Calculated properties

PtCu₃ (100) surface (No. 139), 9.3 Å film by GAM (remark: doubtful) => density of states within about 0.2 eV of the Fermi level 0.253 states/eV per atom
LaAu₂Zn₂ (No. 139), neutral vacancy on the La sublattice, 25-atom cell, from the pure elements by PET-OMAD-S (machine-learned potential) => formation energy 3.22 eV
Hf₄PdCu (No. 65), neutral vacancy on the Cu sublattice, 36-atom cell, from the pure elements by PET-MAD-S 1.6 (machine-learned potential) => formation energy 0.98 eV
hexagonal lanthanum oxysulphide (11-20) surface, 4.0 Å film by LDA => electron affinity 2.13 eV